## Ga2PbO4 (Ama2, no. 40), neutral vacant O site (Va_O)
r2SCAN results
M_tot(with vacancy) − M_tot(pristine): 0.00 Bohr magnetons

## Ga2Y5O2 (Imma, no. 74)
r2SCAN, for its lowest face results
surface energy γ: 1.01 J/m^2
electron work function: 2.39 eV